DFT results

formula, space group, case, theory, remark, result
MgZnSn2Sb4, I-4, at 4.5 GPa, r²SCAN, -, volume per atom 30 Å^3/atom
Mg3CdIn2Bi2, Fmmm, -, r²SCAN, -, volume per atom 25 Å^3/atom
MgTa2O6, Amm2, -, HISS, doubtful, CBM effective mass 1.43 m_0
BaNbNiAs2, I-4m2, -, r²SCAN-L, doubtful: it includes the strain energy of another functional's geometry, formation energy -0.8 eV atom⁻¹